When the point defect Ge_{Sn} in HfSnO4 (space group No. 113) (substitution level 1/4) is calculated with r2SCAN, the unit-cell parameter a is 4.758 Å, the cell parameter along the c axis is 6.357 Å, the doped-site bond distance d_avg, averaged over the 6 nearest neighbours is 1.937 Å and the atomic volume change ΔΩ/Ω0 is -2.941 %.
We ran r2SCAN on the point defect Pd_{Pt} in Pt2NiCu3 (space group No. 12) (substitution level 1/12) and found that its unit-cell parameter a is 8.611 Å, its b-axis lattice constant is 2.674 Å, its cell parameter along the c axis is 7.247 Å, its doped-site bond distance d_avg, averaged over the 12 nearest neighbours is 2.640 Å and its atomic volume change ΔΩ/Ω0 is -0.121 %.